MgGa₃ (Pm3̄m) / r²SCAN / number of electrons in occupied 4s states per Ga atom 1.3 / centre of gravity of the occupied Ga 4s states with respect to the Fermi energy -5.71 eV / number of electrons in occupied 4p states per Ga atom 2.2 / centre of gravity of the occupied Ga 4p states with respect to the Fermi energy -3.97 eV